Calculated properties

tetragonal CuRh$_9$Nb$_2$ [P4/mmm, #123] was studied in r2SCAN meta-GGA, where its ε″ (interband, 0.5 eV) equals 88, its ε″ (interband, 0.75 eV) equals 75, its ε″ (interband, 1 eV) equals 70, its ε″ (interband, 1.25 eV) equals 57, its ε″ (interband, 1.5 eV) equals 49 and its ε″ (interband, 2 eV) equals 38.
Within r2SCAN meta-GGA, tetragonal IrMo$_2$B$_2$ [P4/mbm, #127] is found to have an ε″ (interband, 3 eV) of 26 and an ε″ (interband, 5 eV) of 12.